Simulation summary

Within DFT (PBEsol), S substituting for Br (4-fold site) in RbCu2Br3 (Cmcm) (1 in 12) is found to have a net spin magnetisation per cell of 0.998 μ_B and a highest spin moment of any atom of 0.137 μ_B.
Within DFT (PBEsol), a neutral $\mathrm{V_{Na}}$ center (site 1 of 2) in sodium calcium tin bromide Na$_{2}$CaSnBr$_{6}$ (R3, no. 146) (30-atom supercell) is found to have a net spin magnetisation per cell of 0.996 μ_B and a highest spin moment of any atom of 0.248 μ_B.
Within DFT (r2SCAN), a $\mathrm{N_{O}}$ center (site 1 of 2) in lanthanum lutetium oxide La$_{3}$LuO$_{6}$ (R$\bar{3}$, no. 148) (1/24 substitution) is found to have a net spin magnetisation per cell of 1 μ_B and a highest spin moment of any atom of 0.752 μ_B.
Within BEEF-vdW, a $\mathrm{I_{S}}$ center in Ag$_{4}$O$_{4}$STe (P2$_{1}$3, no. 198) (1/4 substitution) is found to have a net spin magnetisation per cell of 0.998 μ_B and a highest spin moment of any atom of 0.153 μ_B.